Simulation summary

Crystal & Space group & System & Method & Calculated energy gap [eV] & experimental value \\
\hline
V₃SnS₈ & - & freestanding sheet & DFT-PBEsol & 0.00 & - \\
ordered W₀.₅Mo₀.₅Te₂ & P-6m2, hexagonal & at 1.5 GPa & GW (G0W0@PBE) & 0.92 & - \\
PdAu7 & Cmmm & -2% uniaxial strain along [100] & DFT-PBE & 0.00 & - \\
2H-SiC & P63mc & - & GW (G0W0@PBEsol) & 3.14 & band gap = 3.3 eV (2H, 298 K, indirect, approximate) \\